Relaxed structures from a DFT study of O on As's site at the As core of the perfect 60° dislocation in GaAs (F-43m)

They can include metastable forms and reference structures, such as a clean host or a free molecule. Learned potentials proposed many of the starting structures, and made any amorphous part.

The defect in the dipole's cell (As287Ga288O, charge +1), relaxed in r2SCAN:
576
Lattice="18.9511 -19.7375 -0.8986 22.6495 19.7375 0.508 0 0 16.0337" pbc="T T T"
As 24.823 -0.431 -0.229
As 16.035 -3.753 0.035
As 23.013 -3.709 0.008
Ga 18.29 -2.883 -0.031
Ga 25.32 -2.869 0.013
Ga 23.184 -6.174 0.138
As 20.641 -16.858 0.215
Ga 23.018 -16.021 0.218
As 23.189 -13.557 0.24
As 25.61 -10.28 0.232
Ga 20.931 -9.453 0.219
As 20.876 -6.992 0.156
As 27.962 -6.923 0.207
Ga 16.266 -6.19 0.202
As 30.34 -3.435 0.19
Ga 16.122 -16.036 0.268
As 16.277 -13.583 0.32
Ga 25.554 -12.771 0.257
Ga 18.58 -12.741 0.264
As 18.626 -10.285 0.259
Ga 27.957 -9.443 0.274
Ga 30.304 -5.993 0.273
Ga 14.07 -9.491 0.37
As 14.02 -7.072 0.378
Ga 11.654 -3.026 0.391
As 11.164 -0.654 0.435
As 11.762 -10.232 0.457
Ga 32.882 -2.737 0.496
Ga 9.457 -6.378 0.587
As 7.155 -7.049 0.729
As 40.425 -0.434 0.668
As 33.503 -0.313 0.736
Ga 35.913 0.45 0.694
As 9.497 -3.996 0.838
As 36.458 2.875 0.834
Ga 5.148 -2.833 0.918
Ga 34.43 7.086 0.932
Ga 32.137 3.98 1.004
As 5.708 -0.42 1.091
Ga 1.191 0.447 1.058
Ga 8.129 0.373 1.112
As 29.901 3.12 1.141
As 32.128 6.372 1.052
As 8.821 2.769 1.16
Ga 27.561 7.078 1.238
Ga 29.812 10.278 1.161
Ga 11.368 3.461 1.287
As 11.318 6.005 1.261
Ga 13.657 6.924 1.334
As 13.662 9.445 1.279
As 27.521 9.5 1.255
Ga 22.981 10.284 1.349
Ga 25.344 13.591 1.338
Ga 25.444 3.744 1.411
As 18.409 6.155 1.411
As 25.314 6.19 1.351
Ga 20.716 6.985 1.404
As 20.676 9.447 1.376
Ga 16.007 10.273 1.351
As 23.039 12.742 1.378
As 16.069 12.762 1.356
Ga 18.43 13.559 1.398
As 25.497 16.047 1.428
As 16.256 2.838 1.472
As 23.209 2.861 1.505
Ga 18.559 3.689 1.496
As 18.629 16.024 1.46
Ga 21.003 16.867 1.469
As 14.447 -0.536 1.564
As 21.359 -0.44 1.75
Ga 16.68 0.393 1.676
Ga 23.617 0.421 1.732
As 28.274 -0.355 1.772
As 19.494 -3.716 1.998
Ga 21.777 -2.883 1.972
Ga 19.697 -6.169 2.147
As 26.604 -3.658 2.062
Ga 14.934 -2.928 2.058
Ga 28.95 -2.77 2.121
Ga 30.267 0.911 2.062
Ga 19.533 -16.022 2.228
Ga 22.04 -12.735 2.245
As 22.095 -10.27 2.227
Ga 24.428 -9.459 2.227
As 17.419 -7.01 2.207
As 24.393 -6.981 2.159
Ga 26.719 -6.139 2.186
As 17.199 -16.884 2.259
As 19.71 -13.565 2.262
Ga 15.18 -12.732 2.336
As 29.122 -10.319 2.299
Ga 17.482 -9.457 2.262
As 31.482 -6.887 2.31
As 15.2 -10.3 2.358
Ga 12.876 -6.273 2.391
As 12.756 -3.861 2.374
Ga 10.639 -9.517 2.515
Ga 33.86 -6.12 2.456
As 34.023 -3.634 2.508
As 10.614 -7.117 2.561
Ga 36.463 -2.858 2.574
As 36.97 -0.425 2.688
Ga 39.352 0.421 2.682
Ga 6.068 -6.205 2.761
Ga 32.57 0.737 2.782
Ga 35.456 3.809 2.849
As 6.156 -3.773 2.877
Ga 8.447 -3.07 2.876
As 35.529 6.236 2.916
As 33.169 3.094 2.975
As 9.05 -0.711 3.121
As 2.271 -0.409 3.056
Ga 4.644 0.447 3.1
As 5.201 2.87 3.119
Ga 30.994 7.118 3.083
As 30.966 9.52 3.139
Ga 7.647 3.631 3.163
Ga 28.758 3.906 3.164
As 7.761 6.116 3.173
As 28.716 6.314 3.225
Ga 10.142 6.891 3.245
As 12.672 2.708 3.327
As 24.114 9.457 3.347
Ga 12.492 10.319 3.263
Ga 26.393 10.306 3.277
As 26.425 12.743 3.329
As 26.595 2.914 3.421
Ga 14.994 3.64 3.435
As 14.883 6.125 3.361
As 21.883 6.161 3.413
Ga 17.211 6.969 3.402
Ga 24.162 7.007 3.361
As 17.185 9.446 3.364
Ga 19.515 10.266 3.381
As 19.58 12.732 3.399
Ga 21.91 13.566 3.395
Ga 13.153 0.242 3.451
As 19.766 2.859 3.525
Ga 22.04 3.704 3.494
As 22.104 16.025 3.465
Ga 24.433 16.898 3.458
As 17.898 -0.444 3.725
Ga 20.159 0.412 3.716
Ga 27.041 0.497 3.723
As 24.82 -0.433 3.78
As 23.004 -3.71 4.011
Ga 18.339 -2.88 3.996
Ga 25.313 -2.872 4.018
Ga 23.182 -6.173 4.144
As 16.104 -3.754 4.077
As 20.643 -16.86 4.225
Ga 23.021 -16.026 4.229
As 25.61 -10.283 4.246
Ga 20.927 -9.451 4.225
As 20.875 -6.991 4.16
As 27.961 -6.925 4.217
Ga 16.273 -6.195 4.214
As 30.339 -3.436 4.198
Ga 16.119 -16.036 4.274
As 16.274 -13.584 4.326
As 23.189 -13.561 4.251
Ga 25.556 -12.775 4.276
Ga 18.577 -12.739 4.269
As 18.622 -10.283 4.262
Ga 27.956 -9.445 4.285
Ga 30.303 -5.994 4.283
Ga 14.074 -9.488 4.376
As 14.02 -7.067 4.372
Ga 11.656 -3.023 4.402
As 11.146 -0.651 4.411
As 11.787 -10.289 4.494
Ga 32.88 -2.735 4.503
Ga 9.473 -6.375 4.598
As 7.164 -7.051 4.729
As 40.43 -0.434 4.678
As 33.499 -0.311 4.744
Ga 35.909 0.457 4.7
As 9.491 -3.996 4.789
As 36.452 2.884 4.837
Ga 5.165 -2.849 4.91
Ga 32.135 3.972 5.013
Ga 34.444 7.043 4.954
As 5.71 -0.437 5.099
Ga 8.13 0.343 5.103
Ga 1.198 0.443 5.069
As 29.9 3.111 5.15
As 32.13 6.36 5.062
As 8.823 2.745 5.167
Ga 27.56 7.074 5.247
Ga 29.813 10.278 5.166
Ga 11.363 3.453 5.294
As 11.318 6 5.27
Ga 13.656 6.923 5.343
As 13.662 9.444 5.288
As 27.523 9.495 5.263
Ga 25.443 3.742 5.421
As 18.407 6.153 5.42
As 25.312 6.188 5.361
Ga 20.713 6.983 5.414
As 20.672 9.445 5.386
Ga 16.008 10.273 5.361
Ga 22.975 10.281 5.36
As 23.031 12.739 5.391
As 16.071 12.762 5.365
Ga 18.433 13.56 5.408
Ga 25.333 13.59 5.353
As 25.507 16.042 5.443
As 16.253 2.835 5.48
As 23.208 2.86 5.514
Ga 18.556 3.688 5.505
As 18.637 16.025 5.473
Ga 21.017 16.865 5.49
As 14.447 -0.543 5.568
Ga 16.677 0.388 5.683
Ga 23.617 0.42 5.742
As 21.36 -0.441 5.762
As 28.271 -0.359 5.78
As 19.515 -3.717 6.026
Ga 21.792 -2.882 5.991
As 26.6 -3.659 6.069
Ga 14.947 -2.93 6.067
Ga 28.947 -2.772 6.128
Ga 30.266 0.904 6.073
Ga 19.53 -16.019 6.232
As 22.092 -10.267 6.234
Ga 24.424 -9.456 6.235
As 17.428 -7.015 6.216
As 24.389 -6.979 6.167
Ga 19.705 -6.171 6.157
Ga 26.717 -6.139 6.194
As 17.195 -16.881 6.266
As 19.706 -13.562 6.268
Ga 15.182 -12.736 6.344
Ga 22.036 -12.732 6.251
As 29.121 -10.328 6.309
Ga 17.487 -9.461 6.273
As 31.48 -6.891 6.319
As 15.205 -10.304 6.363
Ga 12.883 -6.279 6.392
As 12.771 -3.868 6.371
Ga 10.644 -9.536 6.524
Ga 33.858 -6.122 6.464
As 34.02 -3.635 6.514
As 10.627 -7.141 6.559
Ga 36.457 -2.857 6.579
As 36.967 -0.422 6.693
Ga 39.349 0.424 6.688
Ga 6.079 -6.212 6.761
Ga 8.46 -3.088 6.818
Ga 32.568 0.735 6.794
As 6.168 -3.781 6.878
Ga 35.458 3.797 6.868
As 35.535 6.22 6.944
As 33.168 3.092 6.988
As 9.059 -0.734 7.117
As 2.275 -0.412 7.068
Ga 4.648 0.432 7.102
As 5.201 2.856 7.13
Ga 30.994 7.113 7.09
As 30.967 9.514 7.144
Ga 7.652 3.592 7.177
Ga 28.758 3.902 7.172
As 7.763 6.089 7.188
As 28.717 6.31 7.232
As 12.666 2.696 7.335
Ga 10.141 6.877 7.257
Ga 12.49 10.313 7.272
Ga 26.394 10.304 7.284
As 26.432 12.741 7.335
As 26.595 2.913 7.43
Ga 14.987 3.632 7.442
As 14.879 6.118 7.37
As 21.882 6.159 7.423
Ga 17.208 6.965 7.411
Ga 24.16 7.005 7.37
As 17.184 9.443 7.374
As 24.114 9.456 7.356
Ga 19.513 10.265 7.392
As 19.579 12.732 7.41
Ga 21.909 13.567 7.408
Ga 13.145 0.228 7.451
As 19.763 2.856 7.535
Ga 22.038 3.702 7.504
As 22.127 16.024 7.486
Ga 24.471 16.89 7.483
As 17.892 -0.448 7.736
Ga 20.154 0.409 7.726
Ga 27.041 0.496 7.733
As 24.821 -0.435 7.789
As 23.011 -3.71 8.027
Ga 18.333 -2.881 8.012
Ga 25.319 -2.872 8.031
As 16.096 -3.758 8.096
As 20.638 -16.856 8.23
Ga 23.015 -16.022 8.229
As 25.608 -10.281 8.25
Ga 20.928 -9.452 8.235
As 20.875 -6.991 8.173
As 27.96 -6.925 8.224
Ga 16.284 -6.197 8.22
Ga 23.182 -6.173 8.155
As 30.337 -3.437 8.206
Ga 16.119 -16.035 8.284
As 16.274 -13.582 8.337
As 23.186 -13.558 8.255
Ga 25.553 -12.773 8.276
Ga 18.577 -12.74 8.279
As 18.624 -10.285 8.275
Ga 27.955 -9.445 8.291
Ga 30.302 -5.995 8.29
Ga 14.079 -9.499 8.382
As 14.039 -7.082 8.364
Ga 11.67 -3.045 8.392
As 11.148 -0.673 8.419
As 11.786 -10.277 8.517
Ga 32.879 -2.737 8.511
Ga 9.495 -6.394 8.583
As 7.175 -7.054 8.733
As 9.503 -4.02 8.742
As 40.424 -0.434 8.684
Ga 35.911 0.451 8.711
As 33.501 -0.314 8.754
Ga 5.26 -2.87 8.949
As 36.456 2.876 8.853
Ga 32.135 3.976 9.025
Ga 34.442 7.052 8.972
As 5.711 -0.447 9.112
Ga 8.136 0.259 9.123
Ga 1.19 0.448 9.07
As 32.13 6.367 9.075
As 8.819 2.684 9.191
As 29.9 3.118 9.162
Ga 29.816 10.278 9.168
Ga 11.35 3.416 9.308
As 11.314 5.976 9.281
Ga 27.562 7.074 9.253
As 13.658 9.434 9.297
As 27.525 9.495 9.269
Ga 25.444 3.742 9.429
As 18.405 6.148 9.429
As 25.314 6.188 9.369
Ga 13.649 6.909 9.352
Ga 20.712 6.981 9.423
As 20.674 9.444 9.396
Ga 16.003 10.267 9.369
Ga 22.98 10.282 9.37
As 23.038 12.741 9.4
As 16.067 12.758 9.373
Ga 18.428 13.558 9.415
Ga 25.343 13.593 9.357
As 16.247 2.825 9.488
As 23.209 2.859 9.522
Ga 18.551 3.682 9.515
As 18.628 16.024 9.477
As 25.57 16.041 9.472
Ga 21.003 16.866 9.488
As 14.429 -0.554 9.583
Ga 16.663 0.378 9.694
As 21.361 -0.442 9.769
As 28.274 -0.356 9.79
Ga 23.618 0.42 9.75
As 19.512 -3.717 10.04
Ga 21.79 -2.883 10.003
As 26.604 -3.658 10.08
Ga 14.928 -2.934 10.086
Ga 28.949 -2.77 10.138
Ga 30.267 0.909 10.082
Ga 19.53 -16.018 10.241
As 22.094 -10.268 10.243
Ga 24.425 -9.456 10.242
As 17.424 -7.015 10.232
As 24.391 -6.979 10.176
Ga 19.702 -6.171 10.17
Ga 26.718 -6.139 10.203
As 17.196 -16.881 10.275
As 19.707 -13.562 10.277
Ga 22.037 -12.732 10.259
As 29.12 -10.327 10.314
Ga 17.487 -9.461 10.284
As 31.479 -6.891 10.326
Ga 15.182 -12.732 10.357
As 15.204 -10.3 10.378
Ga 12.905 -6.297 10.372
As 12.751 -3.897 10.375
Ga 10.64 -9.511 10.548
Ga 33.857 -6.123 10.472
As 34.018 -3.636 10.523
As 10.638 -7.106 10.568
Ga 36.455 -2.859 10.587
As 36.968 -0.427 10.704
Ga 39.349 0.424 10.696
Ga 6.065 -6.236 10.763
Ga 32.569 0.735 10.802
As 6.274 -3.823 10.938
Ga 8.635 -3.283 10.907
Ga 35.459 3.798 10.878
As 33.169 3.091 10.996
As 35.536 6.222 10.956
As 2.263 -0.41 11.069
Ga 4.631 0.448 11.095
As 5.193 2.867 11.131
Ga 30.996 7.125 11.103
As 9.031 -0.864 11.165
Ga 7.644 3.606 11.165
Ga 28.759 3.913 11.184
As 7.759 6.098 11.185
As 28.72 6.323 11.242
As 30.971 9.531 11.153
Ga 10.139 6.879 11.257
Ga 12.489 10.313 11.279
Ga 26.4 10.299 11.293
As 26.424 12.733 11.343
As 12.643 2.638 11.353
As 26.598 2.919 11.44
As 14.868 6.093 11.378
As 21.885 6.159 11.431
Ga 17.199 6.951 11.419
Ga 24.164 7.007 11.378
As 17.178 9.433 11.381
As 24.119 9.455 11.366
Ga 19.508 10.259 11.399
As 19.576 12.728 11.416
Ga 21.906 13.565 11.412
Ga 13.103 0.153 11.485
As 19.765 2.855 11.542
Ga 14.971 3.599 11.453
Ga 22.039 3.703 11.512
As 22.109 16.023 11.48
Ga 24.443 16.892 11.46
As 17.894 -0.448 11.741
Ga 20.156 0.409 11.732
Ga 27.043 0.501 11.741
As 24.823 -0.431 11.797
As 23.013 -3.708 12.036
Ga 18.324 -2.881 12.023
Ga 25.32 -2.869 12.039
As 16.083 -3.759 12.104
As 20.638 -16.856 12.238
Ga 23.015 -16.021 12.238
Ga 20.93 -9.452 12.245
As 20.877 -6.992 12.182
As 27.961 -6.924 12.232
Ga 16.27 -6.199 12.234
Ga 23.184 -6.172 12.164
O 9.713 -4.156 12.244
As 30.339 -3.436 12.214
Ga 16.121 -16.035 12.293
As 16.277 -13.582 12.347
As 23.187 -13.557 12.264
Ga 25.553 -12.771 12.281
Ga 18.579 -12.74 12.289
As 18.626 -10.285 12.285
As 25.609 -10.28 12.257
Ga 27.956 -9.445 12.298
Ga 30.303 -5.994 12.299
Ga 11.441 -3.233 12.344
Ga 14.078 -9.485 12.396
As 14.015 -7.066 12.391
As 11.1 -0.82 12.438
As 11.785 -10.27 12.525
Ga 9.556 -6.067 12.505
Ga 32.879 -2.737 12.52
As 7.265 -6.93 12.729
As 40.425 -0.434 12.692
Ga 35.911 0.45 12.719
As 33.501 -0.314 12.762
Ga 5.18 -2.835 12.882
As 36.457 2.875 12.861
Ga 32.137 3.975 13.032
Ga 34.44 7.056 12.982
As 5.681 -0.426 13.112
Ga 8.088 0.313 13.068
Ga 1.191 0.449 13.079
As 32.131 6.366 13.081
As 8.812 2.715 13.171
As 29.901 3.117 13.169
Ga 29.876 10.363 13.18
Ga 11.355 3.437 13.307
As 11.312 5.988 13.284
Ga 27.585 7.117 13.263
As 13.659 9.436 13.303
As 27.573 9.551 13.277
Ga 25.453 3.76 13.437
As 18.404 6.147 13.436
As 25.334 6.213 13.377
Ga 13.652 6.912 13.357
Ga 20.711 6.981 13.429
As 20.672 9.443 13.402
Ga 16.004 10.267 13.376
Ga 22.977 10.281 13.375
As 23.034 12.74 13.406
As 16.067 12.758 13.38
Ga 18.428 13.557 13.423
Ga 25.337 13.59 13.362
As 25.522 16.044 13.446
As 16.248 2.822 13.497
As 23.218 2.87 13.53
Ga 18.552 3.681 13.521
As 18.628 16.023 13.484
Ga 21.002 16.866 13.493
As 14.429 -0.544 13.586
Ga 16.67 0.376 13.697
As 21.364 -0.437 13.777
As 28.275 -0.355 13.798
Ga 23.622 0.428 13.758
As 19.512 -3.716 14.043
Ga 14.828 -2.942 14.041
Ga 21.791 -2.879 14.009
As 26.605 -3.657 14.088
Ga 28.951 -2.77 14.147
Ga 30.267 0.91 14.092
As 17.423 -7.014 14.239
As 24.392 -6.979 14.184
Ga 19.701 -6.171 14.176
Ga 26.719 -6.138 14.211
As 17.198 -16.883 14.284
Ga 19.532 -16.02 14.252
As 19.709 -13.563 14.286
Ga 22.039 -12.733 14.268
As 22.095 -10.268 14.252
As 29.121 -10.324 14.322
Ga 17.488 -9.46 14.293
Ga 24.426 -9.456 14.25
As 31.48 -6.89 14.334
Ga 15.183 -12.731 14.364
As 15.204 -10.298 14.387
Ga 12.885 -6.302 14.429
As 12.627 -3.909 14.354
Ga 10.608 -9.429 14.504
As 10.571 -6.992 14.527
Ga 33.858 -6.122 14.48
As 34.019 -3.636 14.531
Ga 36.456 -2.859 14.596
As 36.969 -0.427 14.712
Ga 39.35 0.423 14.705
Ga 6.103 -6.224 14.767
Ga 32.57 0.735 14.81
As 6.117 -3.782 14.88
Ga 35.46 3.798 14.885
As 33.17 3.092 15.004
As 35.538 6.223 14.961
As 9.098 -0.633 15.134
As 2.263 -0.408 15.08
Ga 4.63 0.45 15.122
As 5.195 2.869 15.141
Ga 30.998 7.13 15.104
Ga 7.644 3.611 15.17
Ga 28.76 3.916 15.188
As 7.76 6.103 15.19
As 28.721 6.326 15.249
As 30.966 9.538 15.164
Ga 8.242 -2.855 15.278
Ga 10.139 6.883 15.266
Ga 12.491 10.315 15.286
Ga 26.406 10.314 15.295
As 26.445 12.753 15.345
As 12.669 2.706 15.354
As 26.599 2.921 15.446
As 14.881 6.12 15.386
As 21.887 6.163 15.437
Ga 17.209 6.966 15.427
Ga 24.166 7.013 15.384
As 17.183 9.443 15.389
As 24.124 9.463 15.369
Ga 19.513 10.265 15.406
As 19.577 12.731 15.424
Ga 21.906 13.566 15.42
Ga 13.157 0.244 15.482
As 19.765 2.857 15.549
Ga 14.994 3.636 15.459
Ga 22.04 3.706 15.519
As 22.107 16.025 15.486
Ga 24.44 16.898 15.464
As 17.89 -0.444 15.747
Ga 20.155 0.409 15.739
Ga 27.043 0.502 15.748
